DFT results

diamond cubic Si in Fd-3m, B on Si's site next to a vacancy of Si, charge -1, spin 1, about C3v symmetry, nucleus: Si with 4 Si at 2.36 to 2.37 Å, 3.97 Å from the atom with the most spin, mean of 3 alike by r2SCAN on HSE06 geometries → atomic spin population (Voronoi partitioning) 0.026 electrons